First-principles data

We ran r²SCAN+U on Fe1 Mn3 O8 in P63mc and found that its volume per atom is 10.3 Å³/atom.
We ran r²SCAN+U on Mn1 O6 Os1 Sb2 in P21/c and found that its per-atom electron population of the occupied Sb(5p) states is 1.5, its centroid of the occupied Sb 5p PDOS (E_VBM = 0) is -5.33 eV, its per-atom electron population of the occupied O(2p) states is 5.0 and its centroid of the occupied O 2p PDOS (E_VBM = 0) is -5.00 eV.
When CaYNi2Si4 in Amm2 is calculated with r2SCAN, the D(EF) is 0.33 per eV per atom.
When Ir1 La8 Rh2 Ru1 in P2/m is calculated with r2SCAN, the Vzz(Ru) is 3.10 ×10²¹ V/m², the quadrupole asymmetry parameter for ruthenium is 0.25, the Ru quadrupolar coupling magnitude is 34.5 MHz, the frequency of the uppermost Ru NQR line is 10.2 MHz, the Vzz(Rh) is 4.65 ×10²¹ V/m² and the quadrupole asymmetry parameter for rhodium is 0.65.
When Co1 I1 Te2 in P-1 is calculated with r²SCAN+rVV10, the 400–700 nm absorption cross section per volume of a sphere in water in the small-particle limit is 18 μm²/μm³ and the 700–1350 nm absorption cross section per volume of a sphere in water in the small-particle limit is 5.8 μm²/μm³.
When Ni1 Rh5 Se8 in F-43m is calculated with r2SCAN, the Vzz(Ni) is 0.00 ×10²¹ V/m².
We ran r²SCAN+rVV10 on Cl6 Ir1 Rb2 in Fm-3m and found that its N(EF) with SOC is 0.26 per eV per atom and its cohesive energy with SOC is 3.34 eV atom⁻¹.
When Se6 Ta3 Ti1 in P6322 is calculated with r2SCAN, the intraband plasma frequency is 0.78 eV, the root-mean-square Fermi velocity is 1.77 ×10⁵ m/s, the product of resistivity and mean free path is 184 ×10⁻¹⁶ Ω m², the minimum plasma energy ħω_p is 0.73 eV, the maximum plasma frequency is 0.81 eV and the resistivity scaling figure of merit ρλ for the best axis is 180 ×10⁻¹⁶ Ω m².
When Ag5 Al4 Ga2 in C2/m is calculated with r2SCAN, the D(EF) is 0.30 per eV per atom.
We ran r2SCAN on Ca1 Mg1 Pb1 in Pnma and found that its L* is 83, its CIELAB red-green coordinate a* is -4, its CIE b* is -1 and its C*ab is 4.
When Y2Bi2O7 in P21 is calculated with r²SCAN with spin–orbit coupling, the hole-band spin splitting is 3 meV and the spin-splitting energy ΔE (CB) is 5 meV.
We ran r2SCAN on P1 Se2 Y3 in P-3m1 and found that its shear modulus is 51.0 GPa, its E is 127 GPa, its Poisson coefficient is 0.25, its ρ is 5.34 g/cm^3, its bulk modulus of elasticity is 83.9 GPa and its universal elastic anisotropy index is 1.1.
When Ga5 Mo1 Sc2 in I4mm is calculated with r2SCAN, the average volume of scandium atoms by Bader partitioning is 11.2 Å³, the average volume of molybdenum atoms by Bader partitioning is 19.5 Å³ and the average volume of gallium atoms by Bader partitioning is 18.2 Å³.
When La7 Sn1 in Fm-3m is calculated with r2SCAN, the real part of the dielectric constant at a wavelength of 633 nm is -11 and the imaginary permittivity ε″ at 633 nm is 20.
We ran r²SCAN+rVV10 on CsRbAs2S4 in C2 and found that its formation energy is -0.74 eV atom⁻¹.
When As1 Be1 K1 in P-6m2 is calculated with r2SCAN, the electron effective mass m* is 0.52 m_0.
When Al1 Ba2 S5 Zr1 in Cmc21 is calculated with r²SCAN+rVV10, the local magnetic moment on Zr is 0.17 μ_B.
We ran r²SCAN+rVV10 on Be1 Gd1 K1 Se3 in Cmcm and found that its total magnetic moment per atom is 0.00 Bohr magnetons per atom.
We ran HSE06 on Cu3 Eu1 O8 Pb2 Sr2 in P4/mmm and found that its calculated min. direct gap is 1.96 eV.
We ran r²SCAN+rVV10 shifted to the HSE06 gap on C8H10MnN12 in P-1 and found that its long-wavelength index of refraction is 1.84, its ε∞ is 3.38, its optical constant n at 589 nm is 1.89, its birefringence in the long-wavelength limit is 0.640, its Δn(589 nm) is 0.714 and its photon energy at which the direct absorption coefficient reaches 1 μm⁻¹ is 3.49 eV.
We ran r2SCAN on Al1 Cr4 Pd1 S8 in I-4m2 and found that its energy separation to the next valence band of the same spin is 0.00 eV.
We ran r2SCAN on Fe1 Ge1 Zn1 in Pmmm and found that its per-atom electron population of the occupied Ge(4p) states is 3.2 and its germanium 4p band centre (filled states only, Fermi level at zero) is -3.77 eV.
When half-Heusler LiCdAs in F-43m is calculated with r2SCAN, the average volume of lithium atoms by Bader partitioning is 3.9 Å³, the average volume of cadmium atoms by Bader partitioning is 23.6 Å³ and the average volume of arsenic atoms by Bader partitioning is 34.4 Å³.
We ran r²SCAN+rVV10 on C7H6N4O4 in P-1 and found that its hole eff. mass (7° from a) is 1.9 m_0, its mh* (13° from c) is 6.5 m_0 and its hole mass 14° off the (010) normal is 20 m_0.
When CoRh2TiO6 in R3 is calculated with r²SCAN+U, the per-atom electron population of the occupied Co(3d) states is 7.2, the centroid of the occupied Co 3d PDOS (E_VBM = 0) is -3.13 eV, the per-atom electron population of the occupied Rh(4d) states is 7.3, the centroid of the occupied Rh 4d PDOS (E_VBM = 0) is -2.49 eV, the per-atom electron population of the occupied Ti(3d) states is 1.9 and the centroid of the occupied Ti 3d PDOS (E_VBM = 0) is -4.55 eV.
We ran r2SCAN on V4GaGeN2 in P-6m2 and found that its R(450 nm) is 47 %, its R(550 nm) is 49 %, its R(633 nm) is 49 % and its R(650 nm) is 51 %.
We ran r2SCAN on Al4 Ni2 Ti1 Zn1 in I4/mmm and found that its 400–700 nm absorption cross section per volume of a sphere in water in the small-particle limit is 12 μm²/μm³ and its 700–1350 nm absorption cross section per volume of a sphere in water in the small-particle limit is 5.6 μm²/μm³.
We ran r2SCAN on Ir1 Ni1 W2 in Pmm2 and found that its ε2^inter(3 eV) is 26 and its ε2^inter(5 eV) is 16.
We ran HSE06 on Hg4CdS5 in P3m1 and found that its calculated min. direct gap is 0.66 eV, its calculated E_gap with SO coupling is 0.63 eV and its calculated lowest direct energy gap with spin–orbit effects is 0.63 eV.
We ran r2SCAN on Ag8 Ca19 N7 in Fm-3m and found that its L* is 73, its CIELAB red-green coordinate a* is 4, its CIE b* is 14 and its C*ab is 14.
When Ba3 O9 Sr1 Ta2 in P63/mmc is calculated with r2SCAN, the calculated volume deformation potential of the minimum direct band gap is 0.17 eV and the bulk modulus of elasticity is 90.9 GPa.
When Fe3 Ti5 in P4/mmm is calculated with r2SCAN, the real part of the dielectric constant at a wavelength of 633 nm is 11 and the imaginary permittivity ε″ at 633 nm is 35.